DFT results

compound & case & theory & remark & change in the mean binding-energy difference O 1s less In 3d (relative to crystalline In2O3) [eV] & change in the mean binding-energy difference O 1s less Zn 2p (relative to crystalline ZnO) [eV] \\
\hline
indium zinc oxide (amorphous, 1 In per 1 Zn) & defect-free, quenched sample 5 & r2SCAN ΔSCF & such values missed their lab check; a learned potential made the glass & -0.02 & -0.55 \\